First-principles data

r2SCAN-D4//PBE0-D3(BJ) gives the gas-phase reaction SnMe3(OH) → SnMe3 + OH (remark: not checked against measurements) a ΔH_diss(298 K) of the bond of 385.0 kJ mol⁻¹.
ωB97M(2)//PBE0-D3(BJ) gives the gas-phase reaction NH3 → NH2 + H (remark: not checked against measurements) a ΔH_diss(298 K) of the bond of 450.0 kJ mol⁻¹.
CCSD(T)//PBE0-D3(BJ) gives the gas-phase reaction P(SMe)3 → P(SMe)2 + SMe (remark: not checked against measurements) a ΔH_diss(298 K) of the bond of 252.3 kJ mol⁻¹.
CCSD(T)//PBE0-D3(BJ) predicts that the gas-phase reaction MoHF5 → MoF5 + H (remark: not checked against measurements) has a ΔH_diss(298 K) of the bond of 122.3 kJ mol⁻¹.
ωB97M(2)//PBE0-D3(BJ) predicts that the gas-phase reaction GeCl(NMe2)3 → GeCl(NMe2)2 + NMe2 (remark: not checked against measurements) has a ΔH_diss(298 K) of the bond of 310.3 kJ mol⁻¹.
ωB97M(2)//PBE0-D3(BJ) predicts that the gas-phase reaction La(tBu)3 → La(tBu)2 + tBu (remark: not checked against measurements) has a ΔH_diss(298 K) of the bond of 229.8 kJ mol⁻¹.
r2SCAN-D4//PBE0-D3(BJ) predicts that the gas-phase reaction Al(NH2)2(NMe2) → Al(NH2)(NMe2) + NH2 (remark: not checked against measurements) has a ΔH_diss(298 K) of the bond of 420.9 kJ mol⁻¹.
ωB97M(2)//PBE0-D3(BJ) predicts that the gas-phase reaction GaMe(OMe)2 → GaMe(OMe) + OMe (remark: not checked against measurements) has a ΔH_diss(298 K) of the bond of 381.7 kJ mol⁻¹.
PBE0-D3(BJ) gives the gas-phase reaction Zr(CF3)(NMe2)3 → Zr(NMe2)3 + CF3 (remark: not checked against measurements) a ΔH_diss(298 K) of the bond of 317.8 kJ mol⁻¹ and a reaction entropy change at 298 K, 1 bar of 180 J/(mol K).
PBE0-D3(BJ) gives the gas-phase reaction Ta(CH2Ph)Cl4 → TaCl4 + CH2Ph a ΔH_diss(298 K) of the bond of 184.3 kJ mol⁻¹ and a reaction entropy change at 298 K, 1 bar of 198 J/(mol K).
PBE0-D3(BJ) predicts that the gas-phase reaction GaHF2 → GaHF + F (remark: not checked against measurements) has a ΔH_diss(298 K) of the bond of 515.4 kJ mol⁻¹ and a reaction entropy change at 298 K, 1 bar of 140 J/(mol K).
PBE0-D3(BJ) predicts that the gas-phase reaction YCp2(OiPr) → YCp2 + OiPr (remark: not checked against measurements) has a ΔH_diss(298 K) of the bond of 466.8 kJ mol⁻¹ and a reaction entropy change at 298 K, 1 bar of 176 J/(mol K).
PBE0-D3(BJ) predicts that the gas-phase reaction SiH2Cl2 → SiHCl2 + H has a ΔH_diss(298 K) of the bond of 362.4 kJ mol⁻¹ and a reaction entropy change at 298 K, 1 bar of 124 J/(mol K).
r2SCAN-D4//PBE0-D3(BJ) predicts that the gas-phase reaction Hf(tBu)(OMe)3 → Hf(OMe)3 + tBu (remark: not checked against measurements) has a ΔH_diss(298 K) of the bond of 242.4 kJ mol⁻¹.
ωB97M-V//PBE0-D3(BJ) predicts that the gas-phase reaction In(Me-amd)3 → In(Me-amd)2 + Me-amd (Me-amd: N,N'-dimethylacetamidinato) (remark: not checked against measurements) has a ΔH_diss(298 K) of the bond of 326.6 kJ mol⁻¹, a ΔGr at 298 K and 1 bar of 267 kJ mol⁻¹, a ΔGr at 500 K and 1 bar of 224 kJ mol⁻¹ and a ΔGr at 700 K and 1 bar of 181 kJ mol⁻¹.
CCSD(T)//PBE0-D3(BJ) predicts that the gas-phase reaction TiMe(NMe2)3 → Ti(NMe2)3 + Me has a ΔH_diss(298 K) of the bond of 283.1 kJ mol⁻¹.
CCSD(T)//PBE0-D3(BJ) predicts that the gas-phase reaction InH2F → InH2 + F (remark: not checked against measurements) has a ΔH_diss(298 K) of the bond of 495.4 kJ mol⁻¹.
CCSD(T)//PBE0-D3(BJ) predicts that the gas-phase reaction BiH2(OEt) → BiH2 + OEt (remark: not checked against measurements) has a ΔH_diss(298 K) of the bond of 236.7 kJ mol⁻¹.
ωB97M(2)//PBE0-D3(BJ) predicts that the gas-phase reaction As(SH)3 → As(SH)2 + SH (remark: not checked against measurements) has a ΔH_diss(298 K) of the bond of 243.3 kJ mol⁻¹.
ωB97M-V//PBE0-D3(BJ) gives the gas-phase reaction TeH(OtBu) → TeH + OtBu (remark: not checked against measurements; spin-orbit coupling is treated only roughly) a ΔH_diss(298 K) of the bond of 200.1 kJ mol⁻¹, a ΔGr at 298 K and 1 bar of 155 kJ mol⁻¹, a ΔGr at 500 K and 1 bar of 125 kJ mol⁻¹ and a ΔGr at 700 K and 1 bar of 94 kJ mol⁻¹.
ωB97M-V//PBE0-D3(BJ) gives the gas-phase reaction MoCl(OH)4 → MoCl(OH)3 + OH (remark: not checked against measurements) a ΔH_diss(298 K) of the bond of 299.1 kJ mol⁻¹, a ΔGr at 298 K and 1 bar of 253 kJ mol⁻¹, a ΔGr at 500 K and 1 bar of 221 kJ mol⁻¹ and a ΔGr at 700 K and 1 bar of 190 kJ mol⁻¹.
ωB97M-V//PBE0-D3(BJ) gives the gas-phase reaction WOF4(OH2) → WOF4 + H2O (remark: this method missed its lab check) a ΔH_diss(298 K) of the bond of 72.4 kJ mol⁻¹, a ΔGr at 298 K and 1 bar of 35 kJ mol⁻¹, a ΔGr at 500 K and 1 bar of 10 kJ mol⁻¹ and a ΔGr at 700 K and 1 bar of -15 kJ mol⁻¹.
r2SCAN-D4//PBE0-D3(BJ) gives the gas-phase reaction Co(hfac)3 → Co(hfac)2 + hfac (hfac: hexafluoroacetylacetonato) (remark: not checked against measurements; the functionals disagree widely) a ΔH_diss(298 K) of the bond of 270.3 kJ mol⁻¹.
CCSD(T)//PBE0-D3(BJ) predicts that the gas-phase reaction Si(hmds)(OMe)3 → Si(OMe)3 + hmds (hmds: bis(trimethylsilyl)amido) (remark: not checked against measurements) has a ΔH_diss(298 K) of the bond of 512.2 kJ mol⁻¹.